Simulation summary

- theta-Al2O3 in C2/m, -0.8% biaxial strain in the (001) plane: DFT (LDA) average electron effective mass 0.39 mₑ
- cubic perovskite SZO, +1% biaxial strain in the (111) plane: DFT-PBEsol hole effective mass (harmonic mean over directions) 1.252 mₑ, strain energy Es 2.145 meV per atom, average in-plane stress (tensile positive) 2.754 GPa
- HfNbP₂ in P-3m1, P-3m1 order with 25% unlike pairs: DFT-PBE (remark: doubtful: it includes the strain energy of another functional's geometry) enthalpy of formation -1.04 eV per atom
- PbS₂Sn in R-3m: DFT-r2SCAN cell volume per atom 25.4 Å^3/atom